Calculated properties

Task: estimate the r2SCAN+SOC result for the (100) surface of TiV2WN2 (space group Imm2) (7.9 Å film).
Answer: E_surf 2.15 J/m²

Task: estimate the DFT (PBEsol) result for the (11-20) surface of Ni7Cu2 (space group P-31m) (6.4 Å film).
Answer: E_surf 2.52 J/m²

Task: estimate the vdW-DF result for the (110) surface of HgF2 (space group Fm-3m) (21.5 Å film).
Answer: E_surf 0.59 J/m²

Task: estimate the PBEsol+D3(BJ) result for the (10-10) face of NaSrBi intermetallic (space group P-62m) (film thickness 21.6 Å) (remark: doubtful: it includes the strain energy of another functional's geometry).
Answer: E_surf 0.85 J/m²

Q: What does HISS+SOC give for the (100) face of SrMgHfPt2 intermetallic (space group I-4m2) (film thickness 6.5 Å) (remark: doubtful: it includes the strain energy of another functional's geometry)?
A: The E_surf is 1.21 J/m².

Task: estimate the DFT (r2SCAN) result for the MgCu2SiSe3Te (010) surface (space group Cm) (film thickness 8.2 Å).
Answer: E_surf 0.53 J/m²

Task: estimate the DFT (r2SCAN) result for the (100) surface of YMn2Ge2 (space group I4/mmm) (3.9 Å film) (remark: doubtful).
Answer: E_surf 1.41 J/m²

Task: estimate the DFT (PBEsol) result for the (100) face of manganese silver sulfide MnAg3S4 (space group I-42m) (film thickness 14.0 Å).
Answer: E_surf 0.40 J/m²